First-principles data

| formula | symmetry | system | functional | number of unpaired electrons (q = +1) | number of unpaired electrons (q = 0) |
|---|---|---|---|---|---|
| orthorhombic CrO₃ (chromium trioxide) | #40 | point defect F_O, Wyck. 4b, frac. coords. 0.25 0.28 0.13 | r2SCAN+rVV10 with HSE06 band edges | 0.00 | 1 |